Computed values

LAK on r2SCAN geometries predicts that an O atom (bonded to 2 In and 1 Ga; 3.08 Å from the defect) at interstitial H (charge +1; as a hydroxyl; nearest metals Zn at 2.4 Å, In at 2.5 Å, In at 2.7 Å, Ga at 3.0 Å and In at 3.0 Å) in amorphous In-Ga-Zn oxide (In:Ga:Zn = 3:1:2) (remark: such values missed their lab check; a learned potential made the glass) has a quadrupole coupling C_Q of ¹⁷O of 4.68 MHz.

PBEsol on HSE06 geometries gives an oxygen divacancy (Vac_O–Vac_O) in monoclinic HfO2 (charge +1, spin 1/2, on the O site with 4 Hf at a mean 2.20 Å and the O site with 3 Hf at a mean 2.08 Å, about C1 symmetry, nucleus: Hf with 6 O at 2.03 to 2.22 Å, with the most spin) a net spin on the atom (in its Voronoi cell) of 0.215 electrons.

PBEsol (partly with r2SCAN force constants) + T-matrix and Boltzmann transport predicts that a carbon-for-nitrogen substitution in 2H-AlN (uncharged defect with 1 unpaired spin, mean over directions) (remark: the same calculation in r2SCAN missed its lab check; leaves out scattering by the defect's spin or reorientation; from a small supercell, whose images affect the defect strongly; rough, as a distortion around the defect is nearly unstable; the force constants are rough; sensitive to a small gap between the defect's levels) has a lattice thermal conductivity at 300 K (1e17 defects/cm³) of 305 W/(m K), a lattice thermal conductivity at 300 K (1e18 defects/cm³) of 277 W/(m K), a lattice thermal conductivity at 300 K (1e19 defects/cm³) of 210 W/(m K), a lattice thermal conductivity at 300 K (1e20 defects/cm³) of 98.5 W/(m K) and a lattice thermal conductivity at 300 K (1e21 defects/cm³) of 21.0 W/(m K).

optB88-vdW//r2SCAN+rVV10 predicts that MoO2Cl2 adsorbed on a full inhibitor layer of aniline (bound by aniline → C6H6N* + ½ H2; 1.9 per nm²), less one molecule per cell, on bare ruthenium(0001) (in-plane cell area 1.57 nm²) (remark: not checked against measurements) has a molecular adsorption energy (negative if bound) of -2.60 eV.

DFT (r2SCAN) gives an In atom (bonded to 4 O; to 5 O without the defect; 2.33 Å from the defect) at an O vacancy (charge 0; the missing O was bonded to 3 In; nearest metals In at 1.7 Å, In at 2.1 Å, In at 2.3 Å, In at 3.3 Å and In at 4.0 Å) in amorphous-phase In2O3 (remark: not checked against measurements; a learned potential made the glass; the structure isn't a minimum in HSE06; it may ionize in a larger cell; with the core hole its sign may differ) an initial-state In 1s binding-energy shift (relative to its element's mean in the defect-free film) of 0.28 eV and an initial-state In 1s binding-energy shift (relative to the same atom without the defect) of 0.54 eV.

ωB97M-V//ωB97X-D3(BJ) predicts that gaseous SiPhCl3 (name: trichloro(phenyl)silane) has a change in the cation's energy on relaxing from the neutral's geometry of -0.24 eV.

harmonic transition-state theory on RPBE//rev-vdW-DF2 gives the reaction Al(CH3)(Cp)* → Al(Cp)* + CH3* on Al-terminated θ-CuAl2(001) (remark: the barrier may be far too high, as the path may not begin at the reactant's lowest pose; the path may not begin at the reactant's pose) a log10 of the backward rate constant in s⁻¹ (300 °C, per site at unit coverages) of 5.4.

B2GP-PLYP-D3(BJ)//ωB97X-D3(BJ) predicts that gaseous IrCp(thf) (name: (cyclopentadienyl)(tetrahydrofuran)iridium) (remark: a ground state's spin is unsure) has an electronic energy of the singlet relative to the triplet of -0.04 eV.

HSE06-D3(BJ)//r2SCAN+rVV10 gives the etch step *Al + *OH + HBr(g) → *Al-Br + H2O(g) (HBr turning OH into H2O) on amorphous Al2O3 with an OH coverage of 7.2 nm⁻² (1.11 nm² slab cell) (remark: not checked against measurements; one patch of a glass that a learned potential made; the surface is metastable, as it has a lower form) an adsorption energy before reaction (negative if bound) of -0.54 eV and a reaction energy (from the separated reactants to the separated products, at the best site found) of -0.64 eV.

DFT (r2SCAN) predicts that P on N's site next to interstitial H in wurtzite GaN [P63mc] (charge +1, Cs symmetry, local vibrational mode: the 3rd highest of 6 found about its light atoms) (remark: the structure may be metastable in r2SCAN; may lie within the host's longitudinal optical band) has a share of the mode's kinetic energy (on an N 1.02 Å from the defect's H) of 0.35, a share of the mode's kinetic energy (on the defect's H) of 0.27, a share of the mode's kinetic energy (on a nearby N, the higher in share of 2 such) of 0.09, a share of the mode's kinetic energy (on a nearby N, the lower in share of 2 such) of 0.06 and an angle of the motion from the c axis (for the defect's H) of 90 degrees.

r2SCAN-D4/SMD//B3LYP-D4 gives NH3-mediated Ge–Si bond hydrolysis in GeH2(SiH3)–SiH3 (SiGe cluster model) in water (1 M etchant, +3 explicit H2O, direct reaction, no adduct formed) (remark: this method missed its lab check; no saddle was found, so a constrained structure stands in for it) a Gibbs energy of the first transition state relative to the separated reactants (Ge-O forms, Ge-Si breaks and H transfer, 25 °C) of 154.4 kJ/mol.

HSE06 on r2SCAN geometries gives an In atom (bonded to 5 O; 3.27 Å from the defect) at an O vacancy holding one H (charge +1; as H on metal; the missing O was bonded to 3 In; nearest metals In at 2.1 Å, In at 2.1 Å, In at 2.6 Å, In at 3.3 Å and Zn at 3.5 Å) in amorphous In-Ga-Zn oxide (In:Ga:Zn = 2:1:2) (remark: such values missed their lab check, which had only other elements; a learned potential made the glass) a quadrupole coupling C_Q of ¹¹⁵In of 185 MHz.

harmonic transition-state theory on r2SCAN+rVV10//rev-vdW-DF2 gives the reaction CH2CH* → CH2* + CH* on Si-terminated TaSi2(10-12) (remark: the same calculation in rev-vdW-DF2 missed its lab check on barriers) a log10 of the forward rate constant in s⁻¹ (200 °C) of 4.4, a log10 of the forward rate constant in s⁻¹ (300 °C) of 5.9 and a log10 of the forward rate constant in s⁻¹ (400 °C) of 7.0.

r2SCAN+rVV10 predicts that w-ZnO:Be with Be at 8.33% of cation sites ((0001) film, εxx = εyy = -2%, single SQS cell (Zn44Be4O48)) has a volume per cation site of 21.94 Å³, a c/a ratio of 1.677, a mean internal parameter u of 0.3696 and a mean in-plane stress (positive if tensile) of -4.9 GPa.

r2SCAN ΔSCF on r2SCAN+rVV10 geometries predicts that a surface Ti atom (bonded to 5 N, and to O of the adsorbate; level with the adsorbate-free surface's top heavy atom; one of 3 alike) beside reacted MeSO3H (split into CH3O2S (on Ti) and OH (on Ti)) on bare TiN(100) (coverage 0.86 per nm²) (remark: its lab check passed, but had no case like this; other products may be lower) has a core-level Ti 2p3/2 binding-energy shift (relative to the substrate's own line) of 0.43 eV, an initial-state part of the Ti 2p3/2 shift (relative to the substrate's own line) of 0.54 eV and a final-state (screening) part of the Ti 2p3/2 shift (relative to the substrate's own line) of -0.11 eV.

optB88-vdW//rev-vdW-DF2 gives the surface reaction CH2CHCH2_ads → CH2CCH2_ads + H_ads on single-crystal Mo(111) (remark: not checked against measurements) a reaction energy (each species adsorbed separately) of -0.06 eV.

PBE0-D3(BJ)/SMD//B3LYP-D4 predicts that the wet-chemical step in which aqueous OH⁻ breaks the Si-F bond on post-halogen-etch silicon (modeled as the cluster Si(SiH3)3-F) (3 extra explicit H2O, [etchant] = 1 M, associative pathway) (remark: this method missed its lab check; in ωB97M-V/SMD it lies below a neighboring minimum, so is no barrier from that side) has a Gibbs energy of the first transition state relative to the separated reactants (Si-O forms and H transfer, 25 °C) of 21.3 kJ/mol.

RPA+rSE@PBEsol//r2SCAN+rVV10 gives RuO4 adsorbed on bare monoclinic ZrO2(-111) (coverage 0.75 per nm², intact) (remark: not checked against measurements) an adsorption energy (negative if bound) of -1.59 eV.

a collision-limit estimate on CCSD(T)//PBE0-D3(BJ) with Lindemann falloff gives the gas-phase reaction N2H4 → 2 NH2 (remark: not checked against measurements) a log10 of an upper bound on the rate constant in s⁻¹ (300 °C, in 100 Pa of N2) of -10.7.

r2SCAN+rVV10 gives w-AlN:Sc with Sc at 8.33% of cation sites ((0001) film, εxx = εyy = -3%, single SQS cell (Al44Sc4N48)) a volume per cation site of 20.46 Å³, a c/a ratio of 1.669, a mean internal parameter u of 0.3746 and a mean in-plane stress (positive if tensile) of -14.8 GPa.

scalar-relativistic r2SCAN gives an isolated neutral Ti–Sr atom pair (lowest state found, φ defined by V(r) = (Z_1Z_2e²/4πε_0r)φ(r)) (remark: not checked against measurements) a screening function (0.6 Å apart) of 0.0417, a screening function (0.7 Å apart) of 0.0298 and a screening function (0.8 Å apart) of 0.0212.

ωB97X-D3(BJ) gives gaseous TiF2(NH3) (name: amminedifluorotitanium) a Ti-F distance (center to ligand) of 1.841 Å, a Ti-N distance of 2.230 Å, a F-Ti-F angle of 152 degrees, a smallest F-Ti-N angle of 103 degrees and a largest F-Ti-N angle of 106 degrees.

DFT (r2SCAN) predicts that N at the coincidence interface of Rh(111) with N-terminated TiN(111) (one solute atom per 1.00 nm², matched at 16:13 surface cells, rotated by 13.9°, TiN strained by -0.4% and -0.4%) (remark: this method missed its lab check; an idealized interface, with no sites tried inside the TiN; the host has moments that may be an artifact) has a Rice-Wang change in the work of separation per solute atom (negative if embrittling) (solute on the TiN fracture surface) of -0.55 eV and a change in the work of separation per area (solute on the TiN fracture surface) of -0.09 J/m².

r2SCAN+rVV10 predicts that wurtzite Al0.83Sc0.17N with Y on 8.33% of the cation sites (stress-free, one quasi-random Al36Sc8Y4N48 cell) has an effective coordination number of N of 3.7 and a mean bond length of N of 1.936 Å.

ωB97M-V//ωB97X-D3(BJ) gives cleavage of free SiH3(NiPr2)⁺ into SiH3 and NiPr2 with the charge remaining on SiH3 (remark: not checked against measurements) a dissociation energy at 0 K of 4.09 eV.

DD-PBE0 on r2SCAN+rVV10 geometries predicts that rutile TiO2 codoped with 1 Mg_Ti and 1 W_Ti per 8 f.u. (most stable arrangement identified, P1 cell fully relaxed at 0 GPa) (remark: not checked against measurements) has a calculated band gap of 3.27 eV.

hybrid DFT (HSE06) gives interstitial P in HfSiO4 [I41/amd] (in the lowest form on its migration path) (remark: not checked against measurements) a relaxation volume (charge -1, Fermi level at the valence band top) of 15.3 Å³ and a relaxation volume (charge -1, Fermi level at the conduction band bottom) of 11.3 Å³.

DFT (r2SCAN) gives polar orthorhombic (Pca21) HfO2 with La on 6.25% of the cation sites, Y on 6.25% of the cation sites and compensating vacancies on 3.12% of the O sites (stress-free, one quasi-random Hf28La2Y2O62 cell, single domain, axis 1 the long one and 3 along the polarization as counted from fluorite) (remark: not checked against measurements) an elastic constant C44 of 67 GPa, an elastic constant C55 of 65 GPa and an elastic constant C66 of 89 GPa.

harmonic transition-state theory on optB88-vdW//rev-vdW-DF2 predicts that Rh(cyclo[CCHCHCHCH])* dissociation on Al/Rh-terminated RhAl(110) (yielding Rh* + cyclo[CCHCHCHCH]*) (remark: the same calculation in rev-vdW-DF2 missed its lab check on barriers; the saddle has no imaginary mode on a rigid slab) has a log10 of the forward rate constant in s⁻¹ (200 °C) of 6.8, a log10 of the forward rate constant in s⁻¹ (300 °C) of 7.9, a log10 of the forward rate constant in s⁻¹ (400 °C) of 8.7 and a log10 of the backward rate constant in s⁻¹ (300 °C, per site at unit coverages) of 11.6.

DFT (r2SCAN) gives an In atom (neighbours O at 2.07, 2.15, 2.18, 2.19 and 2.27 Å; nearest metal In at 3.15 Å; 2.11 Å from the defect) at an O vacancy (charge +1; the missing O was bonded to 2 In and 1 Ga; nearest metals In at 2.0 Å, In at 2.1 Å, Ga at 2.8 Å, Zn at 3.7 Å and Ga at 3.8 Å) in amorphous In-Ga-Zn oxide (In:Ga:Zn = 2:1:1) (remark: a learned potential made the glass; this form is never the stable one in HSE06) a net s spin on the atom (in its PAW sphere) of 0.018 electrons, a net p spin on the atom (in its PAW sphere) of 0.018 electrons and a net d spin on the atom (in its PAW sphere) of 0.006 electrons.

PBE0-D3(BJ)//ωB97X-D3(BJ) predicts that the gas-phase dissociative electron attachment e⁻ + SiH3(tBu) → SiH2(tBu)⁻ + H (remark: not checked against measurements) has a thermochemical threshold energy at 0 K of 2.52 eV.

DFT-LDA gives anatase-type TiO2 containing 1 oxygen vacancy and 2 Ti-site Bi for every 8 formula units (most stable configuration found, fully relaxed cell) (remark: the same calculation in r2SCAN+rVV10 missed its lab check; the anatase cell is probably only metastable; these methods wrongly put other TiO2 phases below rutile) an energy relative to the rutile phase of -106.0 meV per formula unit.